hybrid DFT (HSE06) gives Ag5Se4 (I4/m) a density of states within about 0.2 eV of the Fermi level of 0.383 states/eV per atom. r²SCAN+rVV10 predicts that Sc₃BC₃ (P4/mmm, #123) has a density of states within about 0.2 eV of the Fermi level of 0.267 states/eV per atom.